{"formula": "a Ga dangling bond (backed by three N) near the interface of SiO2 on the polar faces of GaN", "case": "0.7 Å into the GaN from interface 1, the Ga face, (0001), of GaN against SiO2, total charge 0, reaction: Ga-H + H2O → Ga-OH + H2", "xc": "r2SCAN + transition-state theory with a kT/h prefactor", "remark": "one path at one site in one model; an end point may not be fully relaxed; more than one step, with one saddle converged; not checked against measurements", "log10 of the zero-point-corrected forward rate per second (at 125 °C)": -20.5, "log10 of the zero-point-corrected forward rate per second (at 400 °C)": -6.6}